a-Al₂O₃ with a surface OH coverage of 7.2 per nm², 1,2-ethanedithiol adsorbed, 1.11 nm² supercell
functional: ωB97M-V//r²SCAN+rVV10
remark: not checked against measurements; one patch of a glass that a learned potential made; the slab has a lower form
molecular ΔE_ads (negative for binding): -0.97 eV

bare Cu(111), tetraisopropoxohafnium adsorbed on a full inhibitor layer of acetylacetone (enol) (bound by Hacac → C5H7O2* + ½ H2; 2.7 per nm²), 1.48 nm² cell
functional: r²SCAN+rVV10
remark: not checked against measurements; the inhibitors move aside, over an unknown barrier
molecular ΔE_ads (negative for binding): -0.99 eV

clean Ru(0001), MoO2Cl2 adsorbed on a full inhibitor layer of butanethiol (bound by BuSH → C4H9S* + ½ H2; 5.7 per nm²), less one molecule per cell,, 1.57 nm² supercell
functional: optB88-vdW//r²SCAN+rVV10
remark: not checked against measurements; it binds more strongly between the inhibitors; the adsorbed precursor is ionized, so this holds only at about one per cell
molecular ΔE_ads (negative for binding): -1.06 eV

a-SiO₂ with a surface OH coverage of 4.1 per nm², pentanenitrile adsorbed, 1.45 nm² supercell
functional: optB88-vdW//r²SCAN+rVV10
remark: not checked against measurements; one patch of a glass that a learned potential made; the slab has a lower form
molecular ΔE_ads (negative for binding): -1.45 eV

clean W(110), bis(tert-butylimido)bis(dimethylamido)molybdenum adsorbed on a full inhibitor layer of 3-hexyne (bound by hexyne → C6H9* + ½ H2; 3.4 per nm²), less one molecule per cell,, 1.48 nm² supercell
functional: rev-vdW-DF2//r²SCAN+rVV10
remark: not checked against measurements
molecular ΔE_ads (negative for binding): -0.78 eV

non-crystalline Si₃N₄ with 4.3 surface NH₂ and 4.3 surface NH per square nanometer, MoCl5 adsorbed on a full inhibitor layer of CF3C2H4SH (bound by CF3C2H4SH + NH2* → C3H4SF3* + NH3; 3.4 per nm²), 1.16 nm² supercell
functional: optB88-vdW//r²SCAN+rVV10
remark: not checked against measurements; one patch of a glass that a learned potential made; the slab has a lower form
molecular ΔE_ads (negative for binding): -0.79 eV

a-HfO₂ with a surface OH coverage of 6.7 per nm², tetrakis(dimethylamido)hafnium adsorbed on a full inhibitor layer of methanesulfonic acid (bound by MeSO3H + OH* → CH3SO3* + H2O; 4.2 per nm²), 1.19 nm² supercell
functional: ωB97M-V//r²SCAN+rVV10
remark: not checked against measurements; one patch of a glass that a learned potential made
molecular ΔE_ads (negative for binding): -1.05 eV

a-TiO₂ with a surface OH coverage of 4.1 per nm², HfCl4 adsorbed on a full inhibitor layer of bis(dimethylamino)dimethylsilane (bound by SiMe2(NMe2)2 + H* → SiC4H12N* + C2H7N; 2.0 per nm²), less one molecule per cell,, 1.46 nm² supercell
functional: rev-vdW-DF2//r²SCAN+rVV10
remark: not checked against measurements; includes a rearrangement of the surface; one patch of a glass that a learned potential made
molecular ΔE_ads (negative for binding): -1.52 eV

clean Co(0001), HfCl4 adsorbed on a full inhibitor layer of 3-hexyne (bound by hexyne → C6H9* + ½ H2; 3.4 per nm²), 1.47 nm² supercell
functional: rev-vdW-DF2//r²SCAN+rVV10
remark: not checked against measurements
molecular ΔE_ads (negative for binding): -0.36 eV

TiN (100), bare, Mo(C6H6)2 adsorbed on a full inhibitor layer of butanethiol (bound by BuSH → C4H9S* + ½ H2; 5.6 per nm²), 1.78 nm² supercell
functional: r²SCAN+rVV10
remark: not checked against measurements; a structure isn't fully relaxed; its electronic state is in doubt; the reference layer relaxed to a lower form
molecular ΔE_ads (negative for binding): -0.35 eV

a-Ta₂O₅ with a surface OH coverage of 4.7 per nm², (cyclopentadienyl)trimethoxohafnium adsorbed, 1.27 nm² supercell
functional: HSE06-D3(BJ)//r²SCAN+rVV10
remark: not checked against measurements; includes a rearrangement of the surface; one patch of a glass that a learned potential made; the slab has a lower form
molecular ΔE_ads (negative for binding): -2.35 eV

Cu₂O(100) with a bridging OH density of 5.6 nm⁻², as a model of the native oxide on Cu, bis(ethylcyclopentadienyl)ruthenium adsorbed on a full inhibitor layer of aniline (bound by aniline + OH* → C6H6N* + H2O; 4.2 per nm²), 1.43 nm² supercell
functional: rev-vdW-DF2//r²SCAN+rVV10
remark: not checked against measurements
molecular ΔE_ads (negative for binding): -0.61 eV

NiAl (110), bare, HfCl4 adsorbed, 0.92 nm² supercell
functional: RPBE//r²SCAN+rVV10
remark: not checked against measurements
molecular ΔE_ads (negative for binding): 0.10 eV

clean Mo(110), MoOF4 adsorbed on a full inhibitor layer of (dimethylamino)trimethylsilane (bound by SiMe3(NMe2) → SiC5H14N* + ½ H2; 2.0 per nm²), 1.54 nm² supercell
functional: rev-vdW-DF2//r²SCAN+rVV10
remark: not checked against measurements; the inhibitors move aside, over an unknown barrier
molecular ΔE_ads (negative for binding): -2.96 eV

hydroxylated wurtzite ZnO(0001), with 5.6 bridging OH per nm², tetrakis(dimethylamido)hafnium adsorbed, 1.08 nm² cell
functional: HSE06-D3(BJ)//r²SCAN+rVV10
remark: not checked against measurements; includes a rearrangement of the surface; the polar slab has an unscreened field
molecular ΔE_ads (negative for binding): -3.50 eV